DFT results

- Y4PtAl3 [Pmm2], neutral Al vacancy (site 2 of 3), 32-atom cell, from the pure elements: DFT (PBEsol) formation energy 1.84 eV
- Ti3TaCo8 [P-4m2], Mo at the Ti position (next to 12 Co, 2 Ta and 2 Ti), 1 in 6: DFT (PBEsol) density of states within about 0.4 eV of the Fermi level 1.441 states/eV per atom, spin polarisation near the Fermi level -10.11 %, largest spin moment on one atom 0.390 μB
- NbIn [I4/mmm], neutral N interstitial, 24-atom cell: mBEEF density of states within about 0.4 eV of the Fermi level 0.556 states/eV per atom
- roterbärite (CuPdBiSe3): HSE12 calculated band gap 1.44 eV
- FeCo2NiB4 [Pm], Cr substituting for Fe, 1 in 4: r2SCAN meta-GGA substitution energy 0.10 eV
- Fe3PdNi4 [Pmma], Ru substituting for Fe (site 3 of 3), 1 in 12: DFT (PBEsol) density of states within about 0.4 eV of the Fermi level 0.937 states/eV per atom, spin polarisation near the Fermi level -37.56 %, net spin moment of the cell 41.91 μB, largest spin moment on one atom 2.844 μB
- La2ScPt4Al3 [C222], Ge substituting for Al (4-fold site), 1 in 9: r2SCAN meta-GGA density of states within about 0.4 eV of the Fermi level 0.661 states/eV per atom
- ordered PbS0.25Se0.75 [Pmm2]: r2SCAN+rVV10+SOC formation energy -0.57 eV/atom
- hcp Ag [P63/mmc], Sn substituting for Ag, 1 in 36: r2SCAN-L (remark: doubtful) density of states within about 0.4 eV of the Fermi level 0.264 states/eV per atom
- (001)-oriented Ni8Sn2Sb surface [Immm], 10.9 Å film: HSE06 hybrid DFT density of states within about 0.2 eV of the Fermi level 0.380 states/eV per atom
- La3GeN [C2/m], neutral La vacancy (14-fold site), 30-atom cell: DFT (PBEsol) density of states within about 0.4 eV of the Fermi level 0.653 states/eV per atom
- CaY2Se4 [P2/m], As at the Se position (4-fold site), 1 in 16: r2SCAN0 calculated widest gap near the Fermi level 1.955 eV, calculated gap between filled and empty levels 1.955 eV, net spin moment of the cell 1 μB, largest spin moment on one atom 0.548 μB
- Sc5IrPt4 [P4/mmm]: BEEF-vdW (remark: doubtful: it includes the strain energy of another functional's geometry) formation energy -1.16 eV/atom
- Si5C [P2/m], neutral C vacancy, 24-atom cell: r2SCAN meta-GGA density of states within about 0.4 eV of the Fermi level 0.177 states/eV per atom
- MgZr3N [Cmcm], neutral Zr vacancy (15-fold site), 30-atom cell: OFR2 density of states within about 0.4 eV of the Fermi level 0.708 states/eV per atom
- HfGaAl [P4/nmm], Si substituting for Ga, 1 in 8: optB88-vdW density of states within about 0.4 eV of the Fermi level 0.407 states/eV per atom